Calculations on the band of the scissor of CH2 bonded to two C (mixed with the antisymmetric deformation of CH3 bonded to C; one mode per cell) at the reacting site before the step O-H* + O-Si(nPr)Cl2* → (O)2Si(nPr)Cl* + HCl (earlier: Si(nPr)Cl3 binds at O-H and loses Cl as HCl) on SiO2 (amorphous, surface OH: 4.1 nm⁻²) (1.5 nm² per periodic cell) with r2SCAN+rVV10 (remark: one small patch, and a learned potential made the glass) yield a contribution of the assigned motion to the band of 55 %.
Calculations on the band of the bend of CH bonded to two C and two Mo (mixed with the C-C stretch of CH bonded to two C and two Mo; the 6th highest in wavenumber of 7 such; 4 modes per cell) at the reacting site before the step C5H5* → C5H4* + H* (earlier: Cp is adsorbed alone) on adsorbate-free Mo(110) (1.1 nm² per periodic cell) with r2SCAN+rVV10 yield a contribution of the assigned motion to the band of 60 %.
Calculations on the band of the skeletal bend at CH bonded to two C and Pt (mixed with the skeletal bend at C bonded to three C; the higher in wavenumber of 2 such; one mode per cell) at the reacting site after the step Pt(MeCp)Me3 → Pt(MeCp)Me2* + Me* on adsorbate-free Ir(111) (1.0 nm² per periodic cell) with r2SCAN+rVV10 (remark: other bonds also changed, which the equation doesn't show; the product may have lower forms) yield a contribution of the assigned motion to the band of 44 %.
Calculations on the band of the wag of SiH2 bonded to two O (one mode per cell) at the reacting site after the step O-SiH2(NEt2)* + H2O → O-SiH2(OH)* + HNEt2 (earlier: SiH2(NEt2)2 binds at O-H and loses NEt2 as HNEt2) on InGaZnO4 (amorphous, surface OH: 6.9 nm⁻²) (1.2 nm² per periodic cell) with r2SCAN+rVV10 (remark: one small patch, and a learned potential made the glass; the product may have lower forms) yield a contribution of the assigned motion to the band of 63 %.